First-principles data

DFT (r2SCAN) run on Hf2ZrCo in Cmc21 finished: ΔE_f = -0.15 eV per atom